Calculated properties

Crystal, Space group, System, Theory, Result
TiBiFe2O6, "R3, #146", (0001) plane strained biaxially by +3%, CHGNet 0.3.0 (machine-learned potential), ΔE vs. the undeformed cell 13.66 meV per atom; half-trace of the in-plane stress tensor (compression negative) 6.018 GPa
BiSb3Se3Te3, R3m, -1.5% biaxial strain in the (001) plane, PET-OMAD-S+D3(BJ) (machine-learned potential), cell volume per atom 27.3 Å³/atom
WMoNi6, P-6m2, -, MACE-MPA-0 (machine-learned potential), polycrystalline shear modulus in the Voigt-Reuss-Hill approximation 88.46 GPa; Young's modulus E in the Hill approximation 232.7 GPa; elastic stiffness coefficient c11 330.1 GPa; elastic stiffness coefficient c12 145.9 GPa; elastic stiffness coefficient c13 140.5 GPa; elastic stiffness coefficient c33 374.8 GPa
TiRuIrAl, P4mm, +1.5% uniaxial strain along [001], PET-MAD-S 1.6 (machine-learned potential), "ΔE vs. the undeformed cell 3.659 meV per atom; σ (uniaxial, tension positive) 5.214 GPa"